First-principles data

| compound | case | functional | number of hydrogen bonds accepted from outer-sphere water molecules |
|---|---|---|---|
| [VO(C6H6O7)(OH)(H2O)] in aqueous solution | octahedral, singlet, ligand bound by 1 alcohol O and 2 carboxyl O, protonated at carboxyl O ×2; ligand, in any protonation state: citrate | B3LYP-D4/C-PCM with 12 explicit outer waters | 7 |